Formula & System & Functional & Remark & Log10 of the rate constant in s⁻¹ (200 °C) & Log10 of the rate constant in s⁻¹ (300 °C) & Log10 of the rate constant in s⁻¹ (400 °C) \\
\hline
outward diffusion of O at the Ru(10-11) surface & the most weakly bound atom of an adsorbed layer of 10.6 O atoms/nm² (7 per cell), with the others left on the surface, from its most stable site 2.15 to 4.3 Å deep to that up to 2.15 Å deep & rev-vdW-DF2 + harmonic transition-state theory & not checked against measurements & -2.3 & 0.4 & 2.3 \\